ordered Mg0.5Zn1.5Pt in P6/mmm | DFT (PBEsol) | D(E) averaged from about 0.2 eV below to about 0.2 eV above E_F 0.321 states/eV per atom | G_H 42.78 GPa | Hill Young's modulus E_H 115.8 GPa | elastic tensor component C11 159.3 GPa | elastic tensor component C12 110.6 GPa | elastic tensor component C13 94.33 GPa
vanadium(II) selenide (VSe) in P6_3/mmc, under uniaxial strain of -2% in the [0001] direction | r2SCAN-L (remark: not the ground state) | D(E) averaged from about 0.2 eV below to about 0.2 eV above E_F 0.372 states/eV per atom | avg. Fermi velocity v_F 3.618 10⁵ m/s | electron spin polarization in an energy window around E_F 0.40 % | maximum local spin moment 2.419 μB
Cu-In compound Cu2In3 in P-3m1 | DFT (PBEsol) | D(E) averaged from about 0.2 eV below to about 0.2 eV above E_F 0.394 states/eV per atom | elastic tensor component C11 95.41 GPa | elastic tensor component C12 74.73 GPa | elastic tensor component C13 61.94 GPa | elastic tensor component C33 106.2 GPa | elastic tensor component C44 8.90 GPa
Cu2ZnSnSe3Te in Cm, biaxial ε_∥ = -2.4%, (001) plane | TM | D(E) averaged from about 0.2 eV below to about 0.2 eV above E_F 0.048 states/eV per atom
HfSi in P63/mmc | DFT-LDA | D(E) averaged from about 0.2 eV below to about 0.2 eV above E_F 0.172 states/eV per atom
Y-Cu-In compound YCuIn in C2/m | HSEsol | D(E) averaged from about 0.2 eV below to about 0.2 eV above E_F 0.422 states/eV per atom
indium gold antimonide (InAu2Sb) in Pm, under uniaxial strain of +1.5% in the [010] direction | WC | D(E) averaged from about 0.2 eV below to about 0.2 eV above E_F 0.404 states/eV per atom | avg. Fermi velocity v_F 9.029 10⁵ m/s
ordered Hf0.5Zr1.5Pd in P4mm, at 2 GPa | r2SCAN+SOC | D(E) averaged from about 0.2 eV below to about 0.2 eV above E_F 0.641 states/eV per atom
titanium tantalum silicide (TiTa3Si2) in Fmm2, biaxial ε_∥ = +1.5%, (001) plane | r2SCAN meta-GGA | D(E) averaged from about 0.2 eV below to about 0.2 eV above E_F 0.575 states/eV per atom | E_strained − E_unstrained 9.190 meV atom⁻¹ | average in-plane normal stress (+ tensile, − compressive) 5.985 GPa
Nb-V-Au compound NbVAu2 in P4/mmm, biaxial ε_∥ = -0.75%, (110) plane | rSCAN | D(E) averaged from about 0.2 eV below to about 0.2 eV above E_F 1.046 states/eV per atom | avg. Fermi velocity v_F 3.448 10⁵ m/s
Al5P2As2Bi in R3m | r2SCAN meta-GGA | D(E) averaged from about 0.2 eV below to about 0.2 eV above E_F 0.045 states/eV per atom
Y3PtZn2 in P-3m1, on the lattice of Sc3PtZn2 | r2SCAN+D3(BJ)-ATM | D(E) averaged from about 0.2 eV below to about 0.2 eV above E_F 0.512 states/eV per atom